First-principles data

crystal & system & functional & remark & result \\
\hline
slab model of the orthorhombic Pca21 ZrO$_{2}$ (100) surface (free-standing, 12 cation layers) & polar axis: c, adsorbates: none & r²SCAN+rVV10 & not checked against measurements & mean bond length of O bound to 2 cations (at the surface) 2.02 Å; mean Bader charge of O bound to 2 cations (at the surface) -1.27 e; mean bond length of O bound to 3 cations (at the surface) 2.09 Å; mean Bader charge of O bound to 3 cations (at the surface) -1.32 e; mean bond length of O bound to 4 cations (at the surface) 2.24 Å; mean Bader charge of O bound to 4 cations (at the surface) -1.35 e \\
slab model of the orthorhombic Pca21 HfO$_{2}$ (010) surface (free-standing, 8 cation layers) & clean slab with relaxed in-plane lattice vectors, areas from the initial (as-cut) cell, polar axis along [001] & r²SCAN+rVV10 & not checked against measurements & mean bond length of O bound to 2 cations (at the surface) 1.98 Å; mean Bader charge of O bound to 2 cations (at the surface) -1.23 e; mean bond length of O bound to 4 cations (at the surface) 2.21 Å; mean Bader charge of O bound to 4 cations (at the surface) -1.37 e \\
slab model of the orthorhombic Pca21 Hf$_{0.5}$Zr$_{0.5}$O$_{2}$ (010) surface (free-standing, 6 cation layers) & polarization along the c axis, alternating Hf/Zr layers, coverage of 1 H$_{2}$O per 27 Å² on each surface & r²SCAN+rVV10 & not checked against measurements & mean bond length of O bound to 2 cations (at the surface) 1.98 Å; mean Bader charge of O bound to 2 cations (at the surface) -1.23 e; mean bond length of O bound to 4 cations (at the surface) 2.20 Å; mean Bader charge of O bound to 4 cations (at the surface) -1.36 e; mean bond length of OH bound to 1 cation (at the surface) 2.04 Å; mean Bader charge of OH bound to 1 cation (at the surface) -0.67 e \\